Simulation summary

DFT-r2SCAN run on a-InGaZnO4 obtained at a quenching rate of 270 K ps⁻¹, O atom (bonded to 1 In and 2 Ga; 2.93 Å from the defect) at interstitial H (charge -1; as H on metal; nearest metals Zn at 1.6 Å, In at 2.1 Å, Ga at 2.3 Å, Ga at 2.9 Å and Ga at 3.0 Å) (remark: not checked against measurements; a learned potential made the glass; usually not the lowest form at this charge; without the cell's charged background, about 0.2 eV higher per unit of positive charge; with the core hole its sign may differ) finished: initial-state O 1s core-level shift (CLS) from the mean O binding energy in the defect-free film = 0.14 eV, initial-state contribution to the O 1s binding energy shift, referenced to the same atom with no defect present = -0.15 eV
rev-vdW-DF2//r2SCAN+rVV10 run on α-cristobalite SiO2(101) surface with a single-silanol density of 4.9 nm⁻², reaction Hf-O-H* + InMe3 → Hf-O-InMe2* + CH4 (next cycle's ligand exchange; following O-H* + HfCl4 → O-HfCl3* + HCl and then O-HfCl3* + H2O → O-HfCl2(OH)* + HCl and then O-HfCl2(OH)* + H2O → O-HfCl(OH)2* + HCl and then O-HfCl(OH)2* + H2O → O-Hf(OH)3* + HCl; the grafted Hf is bonded to one O and one OH of the surface), A = 1.63 nm² per surface cell (remark: r2SCAN+rVV10 missed its lab check on barriers) finished: activation energy from the adsorbed state = 0.58 eV, ΔE_TS with reactants at infinite separation as reference = -0.15 eV, reverse activation energy from the adsorbed products = 1.37 eV, effective energy barrier including the desorption step (largest climb from any state to any later state) = 0.58 eV